With PBEsol, we obtain for the Ta₈Sn (1 0 0) surface in #139 (film thickness 14.7 Å) a surface energy σ of 3.13 J/m^2.
Calculations on a Sb-for-Ti substitution (Sb(Ti)) in C15 TiCo₂ in #227 (1 in every 16 substituted) with LDA (remark: doubtful) yield a total spin moment ms of the cell of 0.005 μB and a highest spin magnetic moment among all atomic sites of 0.000 μB.
With HISS, we obtain for the Sc₃ZnAl₂ (1 1 0) surface in #123 (film thickness 9.3 Å) a theoretical energy gap of 0.00 eV.
Calculations on a S-for-Se substitution (S(Se)) in c-sodium tetraselenophosphate (1 in every 16 substituted) with SevenNet-l3i5 (machine-learned potential) yield an energy of substitution of -0.25 eV.
With r2SCAN, we obtain for a Br-for-O substitution (Br(O)) in rock-salt quicklime (1 in every 16 substituted) an energy of substitution of 6.12 eV.
Calculations on Fe on a lattice site (Fe(Mn)) in manganese (Mn) in #225 (1 in every 27 substituted) with PBEsol yield an electronic DOS in a window of about ±0.4 eV centered on the Fermi energy of 1.452 states/eV per atom.
With SevenNet-0 (machine-learned potential), we obtain for a neutral Ti vacancy (next to 4 C and 2 N) in Hf3Ti2C2N3 in Imm2 (50-atom cell, from the pure elements) a defect formation energy of 4.53 eV.
With PBEsol, we obtain for trirutile zinc tantalate a bulk modulus B0 of 200 GPa.
Calculations on the NbVO₅ (0 1 0) surface in #11 (film thickness 9.2 Å) with r2SCAN yield a theoretical energy gap of 1.70 eV.
Calculations on the cementite-type Cr₃C (0 0 1) surface (film thickness 11.2 Å) with MGGAC yield a vacuum work function of 4.60 eV.
With N12-SX, we obtain for indium(I) sulfide (In₂S) in #157 a theoretical energy gap of 0.00 eV.
With PBEsol, we obtain for Na₅HF₄ in #12 a conduction-band effective mass of 0.70 m_0.
Calculations on the (1 0 0) facet of beryllium diphosphide (BeP₂) in #14 (film thickness 7.9 Å) with HSE06 yield a surface energy σ of 0.76 J/m^2.
With r2SCAN, we obtain for the IrRhZnAl (1 1 0) surface in #216 (film thickness 4.2 Å) an electronic DOS in a window of about ±0.2 eV centered on the Fermi energy of 0.741 states/eV per atom.
Calculations on ordered Sn₀.₅Si₀.₅O₂ in #186 with MS2 yield an atomic volume of 22.3 Å³/atom.
Calculations on S substituting for Br (4-fold site) in RbCu2Br3 in Cmcm (1 in 12) with PBEsol yield an energy of substitution of 0.38 eV.
Calculations on a Hf-for-Cu substitution (Hf(Cu)) in chalcopyrite copper indium sulfide in #122 (1 in every 8 substituted) with r2SCAN yield an energy of substitution of 1.18 eV.
With HSE06, we obtain for a neutral vacant Mg site (Va(Mg)) in BaMg₂P₂ in #139 (supercell size: 45 atoms, reference: pure elements) (remark: doubtful: it includes the strain energy of another functional's geometry) a defect formation energy of 3.77 eV.
Calculations on a neutral vacant Se site (Va(Se)) (site 1 of 2) in CaMg₅Se₆ in #12 (supercell size: 36 atoms, reference: pure elements) with LDA (remark: doubtful: it includes the strain energy of another functional's geometry) yield a defect formation energy of 4.10 eV.
With HISS, we obtain for Al substituting for B (next to 2 N) in B5N2P2As in I-4m2 (1 in 25) a theoretical widest band gap in the vicinity of the Fermi level of 0.898 eV and a theoretical electronic gap between occupied and empty levels of 0.898 eV.
With LC-ωPBE, we obtain for a neutral F vacancy (next to 2 Bi, 8 F, 1 Hg and 1 Na) in NaHgBiF6 in P3 (27-atom cell) a theoretical electronic gap between occupied and empty levels of 6.529 eV, a total spin moment ms of the cell of 1 μB and a highest spin magnetic moment among all atomic sites of 0.371 μB.
Calculations on the Ba₂PbF₆ (1 0 0) surface in #71 (film thickness 4.3 Å) with r2SCAN yield an E_vac − E_CBM of 0.58 eV.
With PBEsol, we obtain for A15 Ta₃Sn a formation energy of -0.09 eV per atom.
Calculations on Y substituting for Ba in BaCa2Mg in C2/m (1 in 8) with r2SCAN yield a lattice constant a of 8.167 Å, a lattice parameter b of 8.171 Å, a unit-cell edge length c of 10.73 Å, an average distance from the dopant site to its 4 nearest neighbors of 3.305 Å and a per-atom volume change ΔV/V0 of -2.654 %.
Calculations on a neutral vacant Nb site (Va(Nb)) in MgNbGa₂ in #123 (supercell size: 32 atoms, reference: pure elements) with PET-OMat-S (machine-learned potential) yield a defect formation energy of -0.04 eV.
Calculations on a neutral vacant O site (Va(O)) (6-fold site) in Ca₆PtO₈ in #225 (simulation box of 30 atoms) with HSE06 yield a theoretical widest band gap in the vicinity of the Fermi level of 2.722 eV, a total spin moment ms of the cell of 0.000 μB and a highest spin magnetic moment among all atomic sites of 0.000 μB.
With optPBE-vdW, we obtain for the (001) surface of alpha-TeVO4 in P21/c (12.1 Å film) a highest spin magnetic moment among all atomic sites of 1.025 μB.
Calculations on Li₂PdTeO₆ in #146 with WC yield a theoretical widest band gap in the vicinity of the Fermi level of 1.841 eV and a theoretical electronic gap between occupied and empty levels of 1.841 eV.
Calculations on the B3 lithium chloride (1 1 0) surface (film thickness 3.8 Å) with HSE06 yield an E_vac − E_VBM of 8.79 eV.
Calculations on the chalcopyrite GaAs₀.₅Sb₀.₅ (1 1 0) surface (film thickness 8.4 Å) with HSE06 yield a theoretical energy gap of 1.41 eV. Experimentally, bulk GaAs0.5Sb0.5 (alloy, F-43m) has a band gap of 0.81 eV.
Calculations on the Sr₃Cu₂Ga₇ (1 0 0) surface in #12 (film thickness 9.1 Å) with HSE06 (remark: doubtful: it includes the strain energy of another functional's geometry) yield a surface energy σ of 0.73 J/m^2.
With HSE06, we obtain for the (110) surface of Ti2CrRh in P4/mmm (4.2 Å film) a vacuum work function of 4.05 eV.